DFT results

With hybrid DFT (HSE06), we obtain for the CaFe2O4-type strontium scandate (100) surface (Sr termination above O, from the bulk band edges) a CBM depth below vacuum of -0.24 eV. With hybrid DFT (HSE06), we obtain for the BaPt(PO4)2 (110) surface in C2/m, monoclinic (O termination above P, O and 2 O, from the bulk band edges) a CBM depth below vacuum of 6.53 eV.